Task: estimate the DD-r2SCAN result for N on Al's site in wurtzite AlN [P63mc] (net spin 1 μB at charge +1 and 0 μB at charge 0) (remark: other motions may carry the capture; the carrier changes its orbital on the way; such barriers missed their lab check, and real ones can be far lower).
Answer: Marcus activation energy for electron capture by the defect in charge state +1 1.30 eV

Task: estimate the r2SCAN meta-GGA result for interstitial Ga in β-Ga2O3 [C2/m] (net spin 0 μB at charge +3 and 1 μB at charge +2) (remark: one charge is never the lowest (negative U); the host also self-traps holes; from an extrapolated curve; such barriers missed their lab check, and real ones can be far lower).
Answer: Marcus barrier height for hole trapping at the defect with charge +2 0.38 eV

Q: What does HISS give for a C self-interstitial in 4H-SiC [No. 186] (net spin 0 μB at charge +2 and 1 μB at charge +1) (remark: such barriers missed their lab check, and real ones can be far lower)?
A: The Marcus activation energy for electron capture by the defect in charge state +2 is 1.54 eV, the height of the crossing point above the initial-state minimum in the configuration coordinate diagram, hole capture at q = +1 is 0.16 eV and the Marcus barrier height for hole trapping at the defect with charge +1 is 0.14 eV.

Task: estimate the HSE06 hybrid DFT result for the vacancy–H complex (V_Ga–H_i) in InGaZnO4 [No. 10] (with its cations ordered, net spin 0 μB at charge 0 and 1 μB at charge -1, in a metastable form at charge 0) (remark: one charge is never the lowest (negative U); a lower electronic state was found; one charge would lose its carrier to a band; such barriers missed their lab check, and real ones can be far lower).
Answer: Marcus activation energy for electron capture by the defect in charge state 0 2.18 eV, height of the crossing point above the initial-state minimum in the configuration coordinate diagram, hole capture at q = -1 0.22 eV and Marcus barrier height for hole trapping at the defect with charge -1 0.19 eV

Q: What does r2SCAN meta-GGA give for a substitutional Mn impurity at the Hf site in monoclinic HfO2 [No. 14] (net spin 3 μB at charge 0 and 4 μB at charge -1) (remark: such barriers missed their lab check, and real ones can be far lower)?
A: The Marcus activation energy for electron capture by the defect in charge state 0 is 0.58 eV.

Task: estimate the HISS result for interstitial Ru in α-Al2O3 [R-3c] (net spin 1 μB at charge +3 and 0 μB at charge +2, in a metastable form at charge +2) (remark: such barriers missed their lab check, and real ones can be far lower).
Answer: Marcus barrier height for hole trapping at the defect with charge +2 0.68 eV

Q: What does DD-r2SCAN give for Al on Si's site next to a vacancy of Si in diamond cubic Si [Fd-3m] (net spin 1 μB at charge 0 and 2 μB at charge -1) (remark: the spin is unsure; such barriers missed their lab check, and real ones can be far lower)?
A: The Marcus barrier height for hole trapping at the defect with charge -1 is 0.76 eV.

Q: What does r2SCAN meta-GGA give for a substitutional P impurity at the Ga site in GaAs (net spin 0 μB at charge +2 and 1 μB at charge +1) (remark: such barriers missed their lab check, and real ones can be far lower)?
A: The Marcus activation energy for electron capture by the defect in charge state +2 is 0.17 eV, the height of the crossing point above the initial-state minimum in the configuration coordinate diagram, hole capture at q = +1 is 0.09 eV and the Marcus barrier height for hole trapping at the defect with charge +1 is 0.09 eV.